AgCu<sub>3</sub>HfIn<sub>4</sub>Mg<sub>4</sub>Zr<sub>3</sub> (R3m) | r2SCAN | mixing enthalpy with respect to P-43m Mg<sub>4</sub>Hf<sub>4</sub>Cu<sub>3</sub>AgIn<sub>4</sub> and P-43m Mg<sub>4</sub>Zr<sub>4</sub>Cu<sub>3</sub>AgIn<sub>4</sub>: -1.421 meV per atom